{"formula": "threefold-coordinated Ge atom with one dangling bond and three Ge neighbours, near the interface between GeO2 and Ge(111)", "case": "1.0 angstroms inside the germanium from interface 1", "xc": "TASK", "remark": "one site in one model; shallow levels aren't counted", "stable charge state at the Ge VBM [e]": 0.00, "stable charge state at the Ge CBM [e]": -1}